Simulation summary

r2SCAN meta-GGA run on cubic Ba8ScHf3Ta4O24 in Pm-3m, no. 221 finished: theoretical density = 8.21 g cm⁻³, energy relative to the most stable decomposition products = 25 meV/atom, cohesive energy = 6.90 eV/atom, density of states at the Fermi level = 0.21 per eV per atom